Computed values

Task: estimate the transition-state theory on RPBE with r2SCAN+rVV10's prefactor result for an isolated Mo adatom on Al(111) with 25% Ga in the top layer (remark: not checked against measurements; the adatom is only metastable, as it can enter the surface; a lower route may have been missed; the adatom is metastable, as it's lower once it enters or rearranges the surface; functionals disagree on its spin; the added element's arrangement is assumed).
Answer: rate per path of hopping in the easiest direction (25 °C) 150000 s⁻¹, rate per path of hopping in the easiest direction (100 °C) 4.7e+06 s⁻¹, rate per path of hopping in the easiest direction (250 °C) 2.4e+08 s⁻¹ and rate per path of hopping in the easiest direction (400 °C) 2.1e+09 s⁻¹

Task: estimate the transition-state theory on r2SCAN+rVV10 result for a single Na adatom on Rh(100) (remark: this method missed its lab check on barriers; the program warned about an electronic state; only a scale, as the barrier is under 3 kT).
Answer: rate per path of hopping in the easiest direction (250 °C) 1.7e+11 s⁻¹ and rate per path of hopping in the easiest direction (400 °C) 2.9e+11 s⁻¹

Task: estimate the transition-state theory on RPBE result for an isolated Hf adatom on Cu(111) (remark: the same calculation in r2SCAN+rVV10 missed its lab check on barriers; the prefactor is assumed, and may be tenfold off; only a scale, as the barrier is under 3 kT).
Answer: rate per path of hopping in the easiest direction (25 °C) 1.2e+12 s⁻¹, rate per path of hopping in the easiest direction (100 °C) 2.1e+12 s⁻¹, rate per path of hopping in the easiest direction (250 °C) 4.3e+12 s⁻¹ and rate per path of hopping in the easiest direction (400 °C) 6.8e+12 s⁻¹